We ran r2SCAN meta-GGA on stannite Cu2ZnGeS4 (0 0 1) (I-42m) and found that its ionization potential (IP) is 4.9 eV. When MnTeO<sub>3</sub> (Pnma, orthorhombic) is calculated with r²SCAN+U, the E<sub>form</sub> is -1.5 eV atom⁻¹. When TaS (R-3m, rhombohedral) is calculated with r²SCAN+rVV10, the K<sub>0</sub> is 64 GPa. We ran r2SCAN meta-GGA on SrMg<sub>2</sub>Sb<sub>2</sub> (P-3m1, trigonal) and found that its E<sub>form</sub> is -0.9 eV atom⁻¹. When MoZnAl<sub>2</sub>(101) surface (I-4m2, tetragonal) is calculated with r2SCAN meta-GGA, the surface energy per unit area is 2.2 J m⁻². We ran r²SCAN+rVV10 on Sb<sub>3</sub>AsTe<sub>3</sub> (P2<sub>1</sub>/m, monoclinic) and found that its shear modulus G is 16.5 GPa and its Young's modulus is 41 GPa. When NaBaBS3 (C2/m) is calculated with r²SCAN+rVV10, the E<sub>form</sub> is -1.5 eV atom⁻¹. When CuVSb2S6 (P1) is calculated with r²SCAN+rVV10, the theoretical density is 3.97 g cm⁻³, the decomposition energy ΔE<sub>d</sub> (compound minus competing phases) is 130 meV per atom and the cohesion energy is 3.74 eV atom⁻¹.